According to r2SCAN, a neutral Cu_i center in AuCuBa2O4 (space group P4/mmm) (32-atom simulation cell) has a spin polarization around the Fermi energy of -0.15 % and a maximum atom-resolved spin moment of 0.311 μB.
At the r²SCAN+rVV10 level, Zn substituting for Fe in Ba3Fe2SnO9 (space group P4/mmm) (1 in 4) (remark: doubtful) shows a spin polarization around the Fermi energy of -12.56 %.
According to PBEsol, a (110) slab of AlPrGe (space group I41md) (4.4 Å thin film) has a spin polarization around the Fermi energy of 77.02 % and a maximum atom-resolved spin moment of 2.179 μB.
At the LDA level, iridium tetrafluoride (IrF4) (space group Fdd2) (remark: doubtful: the smearing may have much effect on the result) shows a spin polarization around the Fermi energy of -39.52 % and a maximum atom-resolved spin moment of 0.467 μB.
At the N12 level, a Fe_Cu center in CuSrGe (space group P-6m2) (1/8 substitution) shows a spin polarization around the Fermi energy of -3.07 %, a total spin magnetic moment of the cell of 1.856 μB and a maximum atom-resolved spin moment of 1.876 μB.
According to PBEsol, a Mg_Ti center in Co3TaTi2 (space group P4/mmm) (1/8 substitution) (remark: doubtful: the cells may be in different spin or electronic states, so their differences needn't come from the stated change) has a spin polarization around the Fermi energy of 0.80 %, a total spin magnetic moment of the cell of 0.434 μB and a maximum atom-resolved spin moment of 0.305 μB.
According to HSE06, a Cd_Zn center in ZnFeLa2C (space group P4/mmm) (1/6 substitution) has a spin polarization around the Fermi energy of 11.22 %, a total spin magnetic moment of the cell of 12.27 μB and a maximum atom-resolved spin moment of 2.787 μB.
At the HSE06 level, a Mn_V center in B2 RuV (dopant: Mn, 25%) shows a spin polarization around the Fermi energy of 70.64 %, a total spin magnetic moment of the cell of 6.248 μB and a maximum atom-resolved spin moment of 4.029 μB.
According to HSE06, Re substituting for Ru in Ca2Ru2O7 (space group Fd-3m) (1 in 8) has a spin polarization around the Fermi energy of 20.21 % and a maximum atom-resolved spin moment of 1.757 μB.
According to HSE06, a (11-20) slab of PtCo2Ir (space group R-3m) (4.0 Å thin film) (remark: doubtful) has a spin polarization around the Fermi energy of 10.18 %.
At the TASK level, CoSeBr (space group Pmmn) (remark: doubtful) shows a spin polarization around the Fermi energy of 32.43 %.
At the PBEsol level, a (100) slab of CoCeGe (space group P4/nmm) (4.1 Å thin film) shows a spin polarization around the Fermi energy of 59.64 % and a maximum atom-resolved spin moment of 0.306 μB.
At the PBEsol level, a (001)-oriented film of Al8Rh2Fe (with a thickness of about 11 Å, orientation given in the ordered crystal's own axes) (remark: not the ground state; doubtful) shows a spin polarization around the Fermi energy of 7.83 %.
According to PBEsol, an As_Co center in full-Heusler GaMnCo2 (1/16 substitution) has a spin polarization around the Fermi energy of 44.51 %, a total spin magnetic moment of the cell of 34.09 μB and a maximum atom-resolved spin moment of 2.737 μB.
According to LDA, a (010) slab of TiNiSi-type NiMnGe (7.3 Å thin film) has a spin polarization around the Fermi energy of -18.30 % and a maximum atom-resolved spin moment of 4.148 μB.
According to r2SCAN, a neutral Mo vacancy (site 3 of 3) in Mo3Co2PtAl2 (space group Pm) (32-atom cell) has a spin polarization around the Fermi energy of -9.96 % and a maximum atom-resolved spin moment of 1.958 μB.
According to PBEsol, a (10-10) slab of PbAgSm (space group P63mc) (8.5 Å thin film) has a spin polarization around the Fermi energy of 80.13 % and a maximum atom-resolved spin moment of 5.735 μB.
According to optPBE-vdW, the (010) surface of Mg2FeGa3 (space group Cmcm) (8.5 Å film) (remark: doubtful) has a spin polarization around the Fermi energy of -38.21 %.
At the r2SCAN level, a (110) slab of Ni2PtFe3 (space group P4/mmm) (3.6 Å thin film) (remark: doubtful) shows a spin polarization around the Fermi energy of -68.36 %.
According to r²SCAN+rVV10, a Se_S center (next to 1 Cr and 2 Sb) in Sb2CrS6 (space group P-1) (1/24 substitution) (remark: doubtful: the average over energy may be far from the value at the Fermi level itself, and can even change the other way) has a spin polarization around the Fermi energy of -13.48 %.
At the PBEsol level, a (110) slab of Au3TiMg2 (space group P4/mmm) (8.9 Å thin film) (remark: doubtful) shows a spin polarization around the Fermi energy of 2.22 %.
According to HSE06, a (001) slab of Zn2Fe (space group Cmcm) (10.5 Å thin film) (remark: doubtful) has a spin polarization around the Fermi energy of -23.16 %.
According to PBEsol, a Mo_Ru center in Pd7Ru (space group Fm-3m) (1/4 substitution) has a spin polarization around the Fermi energy of -3.30 %.
According to r2SCAN, a (100) slab of NiFe2As (space group I4/mmm) (7.0 Å thin film) (remark: doubtful) has a spin polarization around the Fermi energy of -19.02 %.
According to PBEsol, a (11-20) slab of CrInO2 (space group R-3m) (6.0 Å thin film) has a spin polarization around the Fermi energy of 72.38 % and a maximum atom-resolved spin moment of 2.302 μB.
According to r²SCAN+rVV10, a Fe_Al center in gamma-titanium aluminide (dopant: Fe, 12.5%) has a spin polarization around the Fermi energy of -9.77 %, a total spin magnetic moment of the cell of 4.918 μB and a maximum atom-resolved spin moment of 2.433 μB.
At the PBEsol level, a (110)-oriented film of CoRuY2 (t ≈ 7 Å, outermost Co atoms replaced with Pt) (remark: doubtful) shows a spin polarization around the Fermi energy of -25.43 %.
At the HSE06+D3(BJ) level, a freestanding sheet of OsKOCl4 (space group C2/m) (thickness of 2 layers) (remark: doubtful) shows a spin polarization around the Fermi energy of -64.17 % and a maximum atom-resolved spin moment of 0.224 μB.
According to HSE06, a neutral V_Ni center (site 1 of 2) in Ni2CuGeO6 (space group R3) (40-atom simulation cell) (remark: doubtful: the cells may be in different spin or electronic states, so their differences needn't come from the stated change) has a spin polarization around the Fermi energy of -8.85 % and a total spin magnetic moment of the cell of 10 μB.
According to HSE06, Cu3Au-type InNi3 (remark: doubtful: the average over energy may be far from the value at the Fermi level itself, and can even change the other way) has a spin polarization around the Fermi energy of -14.07 %.
According to r2SCAN, Fe substituting for Pt in Pt2Sn3 (space group P63/mmc) (8.33% Fe) has a spin polarization around the Fermi energy of -5.88 %, a total spin magnetic moment of the cell of 2.164 μB and a maximum atom-resolved spin moment of 2.604 μB.
According to r2SCAN, the (110) surface of Co3Zn (space group P4/mmm) (3.6 Å film) (remark: doubtful) has a spin polarization around the Fermi energy of -58.41 %.